DFT results

Compound & Symmetry & System & Theory & Remark & Magnetic moment [μB/atom] \\
\hline
Heusler Co$_2$MnSb & Fm$\bar{3}$m & under 3 GPa pressure & DFT (LDA) & - & 1.35 \\
cubic Cr4 Ga1 Pt1 S8 & F$\bar{4}$3m & - & hybrid DFT (HSE06) & doubtful: the run may have ended in a false, metastable or unconverged electronic or spin state & 0.93 \\
tetragonal Cu2 Fe1 Pd1 & P4mm & [100] axis strained uniaxially by +2% & DFT (PBEsol) & - & 0.74 \\
tetragonal Cu2 In1 Rh3 & P4/mmm & lattice parameters set to Rh$_3$Zn$_2$In values & DFT (PBEsol) & - & 0.22 \\
SrCuO6I & P312 & -0.75% uniaxial strain along [1-100] & PBEsol+SOC & - & 0.22 \\
Fe3Pt2Ni & P4/mmm & - & DFT (PBEsol) & - & 1.60 \\
cubic Co4 Gd1 Mn1 & F$\bar{4}$3m & - & DFT (PBEsol) & not the ground state & 2.72 \\
tetragonal Ga1 Mg1 Ni2 & P4/mmm & lattice parameters set to MgPt$_2$Ga values & DFT (r2SCAN) & - & 0.00 \\